Computed values

| Formula | Symmetry | Case | Method | Remark | Result |
|---|---|---|---|---|---|
| ZrSi2 (zirconium disilicide) | Cmcm | substitutional O (O_Si) in the off-centre configuration, 4c silicon site, first neighbor another silicon atom 2.39 Å away | PBEsol | not checked against measurements | formation energy relative to the most stable O site in the extreme Si-rich limit, where a native defect has zero formation energy 1.44 eV |
| diffusion of the interstitial O along the coincidence interface of tetragonal WSi2(110) with Si-terminated 3C-SiC(111) | - | 4:9 coincidence cell, rotation angle 0.2°, SiC strained by -1.7% and -2.5% | PBEsol | the same calculation in r2SCAN missed its lab check; an idealized interface | ΔEm ([-111]) 1.90 eV; migration barrier in the plane, perpendicular to [-111] 1.90 eV; excess migration barrier over bulk for the easiest direction 0.94 eV; migration barrier in the easiest direction minus the bulk's, plus the segregation energy -3.20 eV |
| ZrC | Fm-3m | O trapped at a vacancy of Zr | PBEsol on rescaled r²SCAN geometries | not checked against measurements; the lone vacancy reconstructs, with host C displaced off the lattice sites | log10 of the vacancy-to-host-atom ratio at which half of the oxygen is trapped at 100 °C -57.6; log10 of the vacancy-to-host-atom ratio at which half of the oxygen is trapped at 400 °C -31.5; log10 of the vacancy-to-host-atom ratio at which half of the oxygen is trapped at 800 °C -19.4 |
| zinc blende ZnS | - | vacant sulfur site, N↑ − N↓ equivalent to 1 μB at q = +1 and 0 μB at q = 0 | DD-r²SCAN | one charge is never the lowest (negative U); such values missed their lab check | E(q = +1, Req of q = 0) − E(q = +1, Req of q = +1) 1.35 eV; E(q = 0, Req of q = +1) − E(q = 0, Req of q = 0) 1.32 eV |
| Si0.5Ge0.5(100)(2×1) with two H per dimer (one on each atom) | - | etch step (*Si)2GeH2 → the surface without it + GeH2(g) (GeH2 leaving; once the site has reacted with 1 H2), at the Ge that starts bonded to H at 1.53, H at 1.54, Si at 2.39 and Si at 2.40 Å, whose 2.40 Å bond breaks, whose 2.39 Å bond breaks, 1.22 nm² cell | HSE06-D3(BJ)//r²SCAN+rVV10 | r2SCAN+rVV10 missed its lab check on barriers; no saddle was found; one random arrangement of the alloy | kinetic barrier 4.53 eV |
| Cu (copper) | Fm-3m | random substitution of copper by bromine, c = 2.9/100 per lattice site | LDA on PBEsol geometries | - | density of states at the Fermi level 0.29 states/(eV atom) |
| SiH4* → SiH3* + H* on Cl-precovered, Si-terminated CoSi2(111) (9.9 Cl/nm²) | - | supercell area of 1.12 nm² | harmonic transition-state theory on rev-vdW-DF2 | this method missed its lab check on clean surfaces' barriers; the surface itself rearranges; the layer has a lower arrangement that the search missed; the layer rearranges into a higher form than its reference, and a lower one may exist; may include a further rebuilding of the surface | log10 of the forward rate constant in s⁻¹ at 200 °C -3.9; log10 of the forward rate constant in s⁻¹ at 300 °C -1.4; log10 of the forward rate constant in s⁻¹ at 400 °C 0.3 |
| Ir(cyclo[C(CHCH3)CHCHCHCH])(cod)* dissociation on Ir(211) (yielding Ir(cod)* + cyclo[C(CHCH3)CHCHCHCH]*) | - | cod: 1,5-cyclooctadiene | harmonic transition-state theory on r²SCAN+rVV10//rev-vdW-DF2 | the same calculation in rev-vdW-DF2 missed its lab check on barriers | log10 of the site-normalized backward rate constant in s⁻¹ at unit coverages, 300 °C -3.1 |
| amorphous In-Zn oxide (In:Zn = 1:2) | - | Zn atom (bonded to 4 O; to 5 O without the defect; 3.81 Å from the defect) at an O vacancy holding one H (charge +1; as H on metal; the missing O was bonded to 3 In and 2 Zn; nearest metals Zn at 1.9 Å, In at 2.1 Å, In at 2.5 Å, In at 2.7 Å and Zn at 2.7 Å) | r2SCAN | not checked against measurements; a learned potential made the glass; without the cell's charged background, about 0.2 eV higher per unit of positive charge; with the core hole its sign may differ | initial-state contribution to the Zn 1s binding energy shift from the average over Zn atoms in the defect-free film -0.49 eV; change in the atom's initial-state Zn 1s binding energy on introducing the defect 0.01 eV |
| monoclinic β-Ga2O3 (C2/m) with 8.33% of the Ga atoms replaced by P (3.2×10²¹ cm⁻³) | - | periodically repeated neutral dopants, site with 4 O neighbors and point symmetry m, r2SCAN lattice constants of the pristine host, no SOC | TASK on r²SCAN geometries | not checked against measurements; another form is close in energy, and other methods may prefer it; other states lie between the host-like edges | computed dopant-induced band-gap change ΔEg between host-derived band edges 0.512 eV |
| an O vacancy with added NH near the interface of Al2O3 on Al0.25Ga0.75N(0001) | - | 0.8 Å into the amorphous Al2O3 from interface 1, the Ga face, (0001), of Al0.25Ga0.75N against Al2O3 | HISS | one site in one model; a metastable level in HSE06; the same calculation in HSE06 missed its lab check | (+2/+1) charge transition level above the VBM of Al0.25Ga0.75N 1.37 eV |
| gaseous Mo(NtBu) | - | name: (tert-butylimido)molybdenum | binary-encounter-Bethe (BEB) theory on G0W0 levels//ωB97X-D3(BJ) | not checked against measurements; a ground state's spin is unsure | σ_ion (total, electron impact, 8 eV) 1.01 Å²; σ_ion (total, electron impact, 10 eV) 2.28 Å²; σ_ion (total, electron impact, 12 eV) 3.65 Å²; σ_ion (total, electron impact, 15 eV) 6.13 Å²; σ_ion (total, electron impact, 20 eV) 10.6 Å²; σ_ion (total, electron impact, 30 eV) 16.4 Å² |
| amorphous Ga-Zn oxide (Ga:Zn = 1:2) | - | O atom (neighbours Ga at 1.87 Å (which has 4 O), Ga at 1.95 Å (4 O), Zn at 2.07 Å (4 O), Zn at 2.16 Å (4 O); 2.89 Å from the defect) at an O vacancy (charge +2; the missing O was bonded to 3 Zn; nearest metals Zn at 2.1 Å, Zn at 2.7 Å, Zn at 2.7 Å, Ga at 3.2 Å and Zn at 3.3 Å), 1 eV broadening, energy scale calibrated to ZnO's measured peak | r²SCAN with a full core hole | not checked against measurements; a learned potential made the glass; includes a lasting rearrangement of the glass | cross section at the 1st of 3 maxima in the O K-edge NEXAFS spectrum 1.32 Mb; σ_abs at O K-edge peak 2 of 3 0.64 Mb; absolute height of the 3rd of 3 oxygen K-edge absorption peaks 0.44 Mb |
| dehydrated amorphous SiO2 surface exposing strained silicon atoms and bearing 1.4 free OH groups per square nanometer | - | O atom (bonded to C and Si, and to Si of the surface; O-C 1.44 Å, O-Si 1.92 Å, O-surface Si 1.75 Å) of intact adsorbed Si(nPr)(OMe)3, areal coverage of 0.69 per square nanometer | PBEsol ΔSCF on r²SCAN+rVV10 geometries | not checked against measurements; one small patch, and a learned potential made the glass; the surface is metastable, as it has a lower form | core-level O 1s binding-energy shift (relative to O bonded to C and Si in gaseous Si(nPr)(OMe)3, 1.42 and 1.64 Å from its heavy neighbours) 1.54 eV |
| hydroxylated monoclinic HfO2(-111), with 2.3 terminal OH and 2.3 bridging OH per nm² | - | O atom (bonded to H and C, and to Hf of the surface; donating 2 H bonds to O) of intact adsorbed 2,2,6,6-tetramethyl-3,5-heptanedione (enol), coverage 0.57 per nm² | r²SCAN ΔSCF on r²SCAN+rVV10 geometries | its lab check passed, but had no case like this; at best metastable, as a reacted form is lower | BE(O 1s) relative to E_vac of the surface prior to adsorption (single-line experimental calibration) 538.94 eV; EB(O 1s) − EB(substrate O 1s) 3.73 eV; initial-state contribution to the substrate-referenced oxygen 1s binding-energy shift 2.64 eV; final-state contribution to the O 1s core-level shift relative to the substrate peak 1.09 eV |
| the reaction chd* → cyclo[CH2CHCHCHCHCH]* + H* on Rh(111) precovered with 1.9 (Cp) per nm² | - | 1.57 nm² cell, chd: 1,3-cyclohexadiene | harmonic transition-state theory on RPBE//rev-vdW-DF2 | any barrier to entering the layer is left out; may be too fast, as any rise to the separated fragments isn't counted | common logarithm of the reaction probability per surface collision from the gas phase at 300 °C, layer blocking not included -7.7 |
| NbOI2-type NbOCl2 monolayer | - | +4% along the halogen-bridged axis, metal-oxygen chain axis held at its value, relaxed from the polar configuration | r2SCAN | not checked against measurements | periodicity along the metal-oxygen chain axis 3.881 angstrom; unit-cell length along the halogen-bridged direction 6.981 angstrom; thickness between the outermost atomic planes 3.85 angstrom; metal pairing distortion, long minus short metal–metal distance across the halide bridges 0.937 angstrom; 2D in-plane polarization Pin 148 pC/m; effective charge per metal atom averaged over the polar displacement 9.7 e |
| zinc blende gallium phosphide | F-43m | gallium-site palladium | DD-RSH-CAM | - | zero-phonon transition energy for hole capture by the q = -2 defect 1.57 eV; Franck–Condon relaxation energy on hole trapping by the -2 charge state 0.22 eV; average phonon energy for hole capture in charge state -2 28 meV; lower bound on the Huang–Rhys factor S for hole capture in charge state -2 7.9; classical hole capture barrier (q = -2) 2.02 eV; luminescence band maximum for radiative capture of a hole by the defect with charge -2 1.35 eV |
| adsorbate-free anatase TiO2(101) | - | top Ti atom (originally bonded to 5 O) carrying 1 dmae (the surface has 1 H on its O atoms; dmae = 2-dimethylaminoethoxide), 1.55 nm² supercell | r²SCAN+rVV10 | - | Bader charge of the Ti atom 2.33 e; net Bader charge of all ligands -0.46 e; displacement of the Ti atom toward the vacuum 0.09 angstrom; shortest bond distance from the Ti atom to the surface 1.85 angstrom; no. of Ti-surface bonds left 4 |
| added carbon atom in amorphous Ta75Si25 | - | avg. across cells | r²SCAN on a learned potential's geometries | a learned potential made the glass; too high, as those sites weren't relaxed in DFT | median relative energy of the remaining sites above the ground-state site 2.16 eV |
| baddeleyite (zirconium dioxide) | - | zirconium-site iron, charge -2, spin 2, about C1 symmetry, nucleus: Zr with 7 O at 1.96 to 2.34 Å, 3.87 Å from the atom with the most spin | PBEsol on HSE06 geometries | not checked against measurements | CQ(⁹¹Zr) -21.6 MHz |
| unfunctionalized RuAl(110) | - | ordered monolayer of the sulfonic acid C18H38O3S (R-SO3H → RSO3* + ½ H2, R = octadecyl) | rev-vdW-DF2 | not checked against measurements; r2SCAN+rVV10's magnetism here may be an artefact; a small difference, which magnifies errors | grafting energy per additional molecule between grafting densities of 3.19 and 3.99 nm⁻² (negative = favourable) -3.1 eV |
| InP(110), clean surface | - | band of the In-Cl stretch of Cl bonded to In (one mode per cell) at the reacting site after the step HfCl4 → HfCl3* + Cl*, 1.5 nm² surface cell | r²SCAN+rVV10 | not checked against measurements; noisy force constants; the product may have lower forms | IIR per cell (E ⊥ surface) 4.1 km/mol |
| (111) surface of aluminum, initially bare, with 4.8 chlorine atoms added per square nanometer | - | recoil ejection of AlCl from the surface, kick along the outward normal to the group fragment of 1 Al and 1 Cl as a whole, which has 3 Al-Cl bonds to the surface and whose Al lies 2.08 Å below the highest atom, 0.83 nm² cell at 0 K | r²SCAN+rVV10 on r²SCAN geometries | the same calculation in r2SCAN missed its lab check on differences between elements' cohesive energies | frozen-atom removal energy (to take neutral fragment of 1 Al and 1 Cl far away with every atom frozen) 5.91 eV |
| 4H-SiC | P63mc | Ge on Si's site next to Mg on Si's site, on the hexagonal site of Si and the quasi-cubic site of Si, net spin 1 μB at charge -1 and 0 μB at charge -2 | HISS | the pair isn't bound at some charges; such values missed their lab check | E(q = -1, Req of q = -2) − E(q = -1, Req of q = -1) 0.44 eV; HR factor, q = -1, starting at the q = -2 geometry 6.7; energy of the effective phonon mode at charge -1, 1D configuration coordinate for the -1/-2 transition 59 meV; E(q = -2, Req of q = -1) − E(q = -2, Req of q = -2) 0.49 eV; HR factor, q = -2, starting at the q = -1 geometry 7.0; energy of the effective phonon mode at charge -2, 1D configuration coordinate for the -1/-2 transition 64 meV |
| Ru(0001), with a quarter layer of O in hcp hollows (2×2) | - | C atom (bonded to H and 2 C, and to Ru of the surface; one of 2 alike) of intact adsorbed NiCp2, coverage 0.99 per nm² | PBEsol ΔSCF on r²SCAN+rVV10 geometries | not checked against measurements; partly dissociated, with a bond stretched by over 18% | XPS chemical shift of C 1s vs. C bonded to 4 H in CH4(g) (adsorbate-free surface work function added) -2.07 eV |
| corundum (aluminum oxide) | - | aluminum-site gold, N↑ − N↓ equivalent to 1 μB at q = -1 and 0 μB at q = -2 | HSE06 + one-dimensional multiphonon theory | such values missed their lab check badly, and real capture can be far faster | direct multiphonon electron capture cross-section at 300 K, charge state -1 4.2e-24 cm²; direct multiphonon electron capture cross-section at 450 K, charge state -1 9.3e-23 cm²; direct multiphonon electron capture coefficient at 300 K for the defect in charge state -1 8e-17 cm³/s; activation energy of the electron capture cross-section near 300 K, charge state -1 0.18 eV |
| glassy Y2Si2O7 | - | one triplet O2 molecule, at one cell's bottleneck, in a ring of 2 Y, 4 Si and 6 O atoms, centred 1.34 Å from the nearest atom of the undisturbed glass, closest contact O to O 2.39 Å, at the transition state | r²SCAN+rVV10 | a learned potential made the glass; bonds of the glass change; the search can miss sites where the gas takes an electron or reacts; a lower path may be missing | Bader charge q_mol of the molecule -0.13 e; fraction of the free-molecule spin retained on the molecule 0.93; length of the intramolecular bond (r_intra) 1.232 angstrom; displacement of the most displaced atom of the amorphous host 1.42 angstrom; distortion energy of the glass matrix 1.69 eV; host distortion energy retained after the gas is removed 0.54 eV |
| gas-phase protonolysis TS for RhCl3 + PH3 → Rh(PH2)Cl2 + HCl | - | triplet PES | ωB97X-D3(BJ) | - | magnitude of the imaginary vibrational frequency 1044 cm^-1; Hirshfeld partial charge summed over the first reactant's atoms -0.24 e; fragment spin population of reactant 1 2.06 |
| a-In–Ga–Zn–O with cation ratio In:Ga:Zn = 2:1:2 | - | O atom (bonded to 1 In and 2 Ga; 2.78 Å from the defect) at an O vacancy holding one H (charge +1; as H on metal; the missing O was bonded to 2 Ga and 1 Zn; nearest metals Ga at 1.7 Å, Zn at 2.1 Å, Ga at 2.8 Å, Zn at 2.9 Å and In at 3.4 Å) | r2SCAN | not checked against measurements; a learned potential made the glass; includes a lasting rearrangement of the glass; without the cell's charged background, about 0.2 eV higher per unit of positive charge; with the core hole its sign may differ | initial-state contribution to the O 1s binding energy shift from the average over O atoms in the defect-free film 0.54 eV; change in the atom's initial-state O 1s binding energy on introducing the defect -0.01 eV |
| rhombohedral LaAlO3 | R-3c | Ca on La's site next to F on O's site, in its lowest form at each charge | HSEsol | rough, as the host's stress is far from linear; the supercell may bias an open shell's anisotropy; depends on the cell's size; not checked against measurements | dΔE_f/dε for (001) in-plane biaxial strain (positive in tension), q = +1, εF = 0 at the VBM 237 meV/%; rate of change of the formation energy with uniaxial-stress tensile strain along [100], q = +1, Fermi energy at the valence band edge, lowest value over orientations 13 meV/%; strain coefficient of the formation energy (tension positive) for uniaxial loading along [100] with free lateral relaxation, most positive over orientations, charge +1, Fermi level at EV 101 meV/% |
| reactant complex of the gas-phase reaction HfCl4 + Si(OH)3(Si(OH)3) → Hf(Si(OH)3)Cl3 + SiCl(OH)3 | - | singlet; second reactant: a molecular model of an oxygen vacancy, which is an Si-Si bond; surface modeled: silica | PW6B95-D3(BJ)//ωB97X-D3(BJ) | not checked against measurements | relative enthalpy at 298 K (vs. separated reactants) -135.1 kJ/mol |